First-principles data

## Sb₃V₃N₈ [Pm, No. 6]
LAK results
harmonic mean of the directional hole effective masses: 0.829 m0

## ScZnAlO₄ [R3m, No. 160], biaxial ε∥ = -1.5%, (0001) plane
DFT-PBE results
harmonic mean of the directional hole effective masses: 1.868 m0

## Y₃Al₄N₇ [C2/m, No. 12]
DFT-r2SCAN results
harmonic mean of the directional hole effective masses: 0.618 m0

## MgGeO₂ [P4mm, No. 99]
LDA (VWN) results
harmonic mean of the directional hole effective masses: 1.684 m0

## SiC [P6₃/mmc, No. 194], at the lattice parameters of GeC
rev-vdW-DF2 results
remark: doubtful
harmonic mean of the directional hole effective masses: 0.480 m0
expt.: unstrained SiC (6H, P63mc): hole mass = 1 m_e

## β-quartz GeO₂
DFT-PBEsol results
remark: doubtful
harmonic mean of the directional hole effective masses: 3.479 m0

## LaScSi₂O₇ [C2, No. 5], under an applied pressure of 8 GPa
DFT-PBE results
harmonic mean of the directional hole effective masses: 1.469 m0

## GaAlO₃ [R3c, No. 161], biaxial ε∥ = -3%, (0001) plane
PBE+D3 results
harmonic mean of the directional hole effective masses: 1.429 m0

## HfGeSi₂O₈ [I4̄m2, No. 119]
LAK results
harmonic mean of the directional hole effective masses: 1.920 m0

## Pb₂SnTiO₆ [P4/mmm, No. 123]
DFT-PBEsol results
harmonic mean of the directional hole effective masses: 0.468 m0

## ordered Sn₀.₅Ge₀.₅Se [Pmn2₁, No. 31], biaxial ε∥ = +0.8%, (010) plane
WC results
harmonic mean of the directional hole effective masses: 0.234 m0

## ordered W₀.₅Mo₀.₅O₂ [P6̄m2, No. 187]
LDA (VWN) results
harmonic mean of the directional hole effective masses: 0.479 m0